Calculated properties

ZrVCl6 (#225); r2SCAN meta-GGA (remark: not the ground state); largest spin moment on one atom: 2.535 μB